Compound & Space group & Theory & Result \\
\hline
La4PSe3 & Cmmm & r²SCAN+rVV10 & average partial charge on lanthanum by Bader partitioning 1.59 e; average partial charge on phosphorus by Bader partitioning -1.92 e; average partial charge on selenium by Bader partitioning -1.47 e \\
Tl$_{2}$GeIBrCl$_{2}$ & I4mm & r²SCAN+rVV10 & average partial charge on thallium by Bader partitioning 0.72 e; average partial charge on germanium by Bader partitioning 1.09 e; average partial charge on iodine by Bader partitioning -0.55 e; average partial charge on bromine by Bader partitioning -0.63 e; average partial charge on chlorine by Bader partitioning -0.67 e \\
Mg3BiN & C2/m & DFT-r2SCAN & average partial charge on magnesium by Bader partitioning 1.47 e; average partial charge on bismuth by Bader partitioning -1.88 e; average partial charge on nitrogen by Bader partitioning -2.53 e \\
ZnMgBa$_{2}$Sb$_{4}$ & I$\bar{4}$m2 & r²SCAN+rVV10 & average partial charge on barium by Bader partitioning 1.28 e; average partial charge on magnesium by Bader partitioning 1.58 e; average partial charge on zinc by Bader partitioning 0.18 e; average partial charge on antimony by Bader partitioning -1.08 e \\
YScS2 & R-3m & DFT-r2SCAN & average partial charge on yttrium by Bader partitioning 1.72 e; average partial charge on scandium by Bader partitioning 1.63 e; average partial charge on sulfur by Bader partitioning -1.67 e \\
In$_{2}$PtNiBa & P4/nmm & DFT-r2SCAN & average partial charge on barium by Bader partitioning 1.28 e; average partial charge on nickel by Bader partitioning -0.50 e; average partial charge on platinum by Bader partitioning -1.35 e; average partial charge on indium by Bader partitioning 0.28 e \\
Al$_{3}$Mo$_{4}$Ti$_{2}$C$_{3}$ & C2/c & DFT-r2SCAN & average partial charge on titanium by Bader partitioning 1.43 e; average partial charge on molybdenum by Bader partitioning 0.37 e; average partial charge on aluminum by Bader partitioning 0.15 e; average partial charge on carbon by Bader partitioning -1.60 e \\
Ni3Rh3Zn & R-3 & DFT-r2SCAN & average partial charge on nickel by Bader partitioning 0.10 e; average partial charge on rhodium by Bader partitioning -0.23 e; average partial charge on zinc by Bader partitioning 0.41 e \\
Ga$_{8}$Pd$_{3}$Ba$_{3}$ & Immm & DFT-r2SCAN & average partial charge on barium by Bader partitioning 1.22 e; average partial charge on palladium by Bader partitioning -0.77 e; average partial charge on gallium by Bader partitioning -0.17 e \\
CoUSi$_{2}$ & Cmcm & DFT-r2SCAN & average partial charge on uranium by Bader partitioning 1.50 e; average partial charge on cobalt by Bader partitioning -0.95 e; average partial charge on silicon by Bader partitioning -0.28 e \\
Pt$_{9}$Zr$_{2}$Hf & P4/mmm & DFT-r2SCAN & average partial charge on hafnium by Bader partitioning 2.01 e; average partial charge on zirconium by Bader partitioning 1.97 e; average partial charge on platinum by Bader partitioning -0.66 e \\
Ti$_{2}$PS & R3m & DFT-r2SCAN & average partial charge on titanium by Bader partitioning 1.49 e; average partial charge on phosphorus by Bader partitioning -1.64 e; average partial charge on sulfur by Bader partitioning -1.33 e \\